We ran DFT-r2SCAN on Ag5Al3 (space group P1) and found that its imaginary part of the interband dielectric function at 0.5 eV is 81, its imaginary part of the interband dielectric function at 0.75 eV is 44, its imaginary part of the interband dielectric function at 1 eV is 35, its imaginary part of the interband dielectric function at 1.25 eV is 31, its imaginary part of the interband dielectric function at 1.5 eV is 28 and its imaginary part of the interband dielectric function at 2 eV is 20. When SnSiP (space group #63) is calculated with r2SCAN+rVV10, the ρλ product along the least favorable axis is 224 ×10⁻¹⁶ Ω m².